Simulation summary

When an O atom (bonded to 3 Ga; 3.36 Å from the defect) at an O vacancy holding one H (charge -1; as H on metal; the missing O was bonded to 3 Ga; nearest metals Ga at 1.8 Å, Ga at 1.8 Å, Ga at 1.9 Å, Zn at 3.6 Å and Ga at 3.6 Å) in amorphous oxide of Ga and Zn in the atomic ratio 5:1 is calculated with LAK on r²SCAN geometries (remark: such values missed their lab check; a learned potential made the glass; metals trap two of the electrons), the ¹⁷O quadrupole coupling constant (C_Q) is 5.29 MHz.

When an O atom (bonded to 1 Ga and 2 Zn; 3.82 Å from the defect) at an O vacancy (charge 0; the missing O was bonded to 3 Ga; nearest metals Ga at 1.6 Å, Ga at 1.7 Å, Zn at 3.4 Å, Zn at 3.4 Å and Ga at 3.5 Å) in amorphous oxide of Ga and Zn in the atomic ratio 2:1 is calculated with r²SCAN (remark: such values missed their lab check; a learned potential made the glass; includes a lasting rearrangement of the glass), the ¹⁷O quadrupole coupling constant (C_Q) is 5.44 MHz and the electric field gradient asymmetry parameter is 0.33.

When an O atom (bonded to 1 In, 1 Ga and 1 Zn; 3.01 Å from the defect) at interstitial H (charge +1; as a hydroxyl; nearest metals In at 2.6 Å, In at 2.7 Å, Ga at 2.7 Å, In at 2.8 Å and In at 3.0 Å) in amorphous mixed oxide of indium, gallium and zinc in the atomic proportions 2:1:2 is calculated with LAK on r²SCAN geometries (remark: such values missed their lab check; a learned potential made the glass; the sign means little, as η is near 1), the ¹⁷O quadrupole coupling constant (C_Q) is -2.79 MHz.

When an O atom (bonded to 1 In, 2 Ga and 1 Zn; 3.40 Å from the defect) at interstitial H (charge +1; as a hydroxyl; nearest metals Zn at 2.4 Å, In at 2.6 Å, Zn at 2.8 Å, Ga at 3.2 Å and Ga at 3.4 Å) in amorphous In-Ga-Zn oxide (In:Ga:Zn = 3:2:1) is calculated with HSE06 on r²SCAN geometries (remark: such values missed their lab check; a learned potential made the glass), the ¹⁷O quadrupole coupling constant (C_Q) is 2.46 MHz.

We ran r²SCAN on an O atom (bonded to 1 Ga and 3 Zn; 2.31 Å from the defect) at interstitial H (charge -1; as H on metal; nearest metals Ga at 1.5 Å, Zn at 2.1 Å, Ga at 2.7 Å, Zn at 2.9 Å and Ga at 3.1 Å) in amorphous oxide of Ga and Zn in the atomic ratio 1:1 (remark: such values missed their lab check; a learned potential made the glass; usually not the lowest form at this charge) and found that its ¹⁷O quadrupole coupling constant (C_Q) is -2.37 MHz and its electric field gradient asymmetry parameter is 0.83.

When an O atom (bonded to 2 In and 2 Ga; 3.95 Å from the defect) at interstitial H (charge +1; as a hydroxyl; nearest metals Ga at 2.4 Å, In at 2.6 Å, Ga at 2.7 Å, Ga at 2.9 Å and Ga at 3.0 Å) in amorphous oxide of In and Ga in the atomic ratio 1:5 is calculated with HSE06 on r²SCAN geometries (remark: such values missed their lab check; a learned potential made the glass), the ¹⁷O quadrupole coupling constant (C_Q) is 1.78 MHz.

When an O atom (bonded to 3 In and 1 Ga; 2.51 Å from the defect) at interstitial H (charge -1; as H on metal; nearest metals Ga at 1.7 Å, In at 2.0 Å, Ga at 2.6 Å, In at 3.6 Å and Ga at 3.7 Å) in amorphous oxide of In and Ga in the atomic ratio 3:1 is calculated with r²SCAN (remark: such values missed their lab check; a learned potential made the glass; usually not the lowest form at this charge), the ¹⁷O quadrupole coupling constant (C_Q) is 2.36 MHz and the electric field gradient asymmetry parameter is 0.88.

We ran HSE06 on r²SCAN geometries on an O atom (bonded to 2 In and 1 Zn; 3.47 Å from the defect) at an O vacancy with one H 3.6 Å away (charge -1; as H on metal; the missing O was bonded to 2 In and 1 Zn; the metals nearest to the vacant site are In at 1.6 Å, In at 2.1 Å, In at 2.2 Å, Zn at 2.6 Å and Zn at 3.1 Å) in amorphous In-Ga-Zn oxide (In:Ga:Zn = 3:1:1) (remark: such values missed their lab check; a learned potential made the glass; it may ionize in a larger cell; metals trap two of the electrons, and in HSE06 such forms are almost never as stable as charge +1; the sign means little, as η is near 1) and found that its ¹⁷O quadrupole coupling constant (C_Q) is 3.85 MHz.